With GGA-PBEsol, we obtain for diffusion of the Si self-interstitial along the coincidence interface of B20 CoSi(001) with Ti(0001) (6:15 surface unit cells, twist angle 0°, in-plane strain in Ti of 3.4% and -0.5%) (remark: the same calculation in r2SCAN missed its lab check; an idealized interface; metastable, as the host can rebuild around the defect; not relaxed in its magnetic state; may depend on the cell's width; the defect's lowest form includes an antisite, and might come apart; the interface was relaxed in a higher electronic state) a migration barrier in the easiest direction minus the bulk's of 1.50 eV and a migration barrier in the easiest direction minus the bulk's, plus the segregation energy of -4.45 eV.